| Compound | Symmetry | Functional | Remark | Mixing energy relative to HfSSe and HfSTe in the P-3m1 structure [meV atom⁻¹] |
|---|---|---|---|---|
| Hf3S3TeSe2 | C2/m | PET-OMAD-S (machine-learned potential) | doubtful: it includes the strain energy of another functional's geometry | 1.436 |